Calculated properties

We ran r2SCAN on the (001) surface of NaMn2N3 (space group Cmc21) (remark: on the N side of (001), O next to Na, H to N, at a higher saddle than the lowest, with the bond at 1.38 Å) and found that its energy of the H2O dissociation transition state with the r2SCAN functional is 0.542 eV.
We ran r2SCAN on the (001) surface of YSc2AsTe3 (space group P21/m) (remark: on (001), O next to Y, H to Te and Y, at a higher saddle than the lowest, with the bond at 1.69 Å) and found that its energy of the H2O dissociation transition state with the r2SCAN functional is 0.145 eV.